Simulation summary

Task: estimate the LAK on r²SCAN geometries result for a hydroxyl's H at interstitial H (charge -1; with two electrons trapped on metals) in amorphous InGaZnO4 of low density (4.75 g/cm³) (remark: such values missed their lab check, which had only other elements; a learned potential made the glass; some sites may ionize in a larger cell; some sites include a lasting rearrangement of the glass; most sites are probably less stable than at charge +1).
Answer: size of the quadrupole coupling C_Q of ²H (mean over the 5 sites where its O is bonded to 1 In, 1 Ga and 1 Zn) 0.284 MHz, mean magnitude of the ²H quadrupolar coupling constant C_Q over the 6 sites whose O is bonded to 1 In and 1 Zn 0.257 MHz and mean magnitude of the ²H quadrupolar coupling constant C_Q over the 3 sites whose O is bonded to 1 In and 2 Zn 0.290 MHz